First-principles data

fluorine incorporated in place of oxygen in an amorphous oxide of In, Ga and Zn in the atomic ratio 3:1:2 | DFT (r2SCAN) (remark: a learned potential made the glass; not checked against measurements; a lower hop is often missed; one hop doesn't show how mobile it is; the sites that gave a value needn't be typical) | σ over sites of the minimum single-hop migration barrier, F at q = +1: 0.53 eV